First-principles data

crystal  system  functional  remark  common logarithm of the net per-site reaction rate in s⁻¹ at 150 °C, competition from other reactions ignored  common logarithm of the net per-site reaction rate in s⁻¹ at 250 °C, competition from other reactions ignored  common logarithm of the net per-site reaction rate in s⁻¹ at 350 °C, competition from other reactions ignored
bare Ru(0001) slab  reaction Ru(EtCp)2 → C14H17Ru* + H* (by C-H scission; Ru(EtCp)2 = bis(ethylcyclopentadienyl)ruthenium) at a full inhibitor layer of (3-aminopropyl)triethoxysilane (bound by APTES → SiC9H22NO3* + ½ H2; 1.3 per nm²), 1.57 nm² cell, gas at 10 Pa  transition-state theory on optB88-vdW//r2SCAN+rVV10  not checked against measurements; assumes that the H is carried off; the inhibitors move aside, over an unknown barrier; with estimated vibrations  3.5  2.6  2.0
amorphous SiO2 with 4.1 OH/nm²  reaction O-H* + Ru(tmm)(CO)3 → O-Ru(CO)3(tmm·H)* (Ru(tmm)(CO)3 = tricarbonyl(trimethylenemethane)ruthenium) at a full inhibitor layer of (dimethylamino)dimethyl(octyl)silane (bound by SiMe2(nOct)(NMe2) + H* → SiC10H23* + C2H7N; 2.8 per nm²), less one molecule per cell,, 1.45 nm² cell, gas at 10 Pa  transition-state theory on ωB97M-V//r2SCAN+rVV10  not checked against measurements; one patch of a glass that a learned potential made; the product can fall back, so it assumes a further step that takes 1 s; the reference layer relaxed to a lower form; the slab has a lower form; with estimated vibrations  -12.7  -10.8  -11.0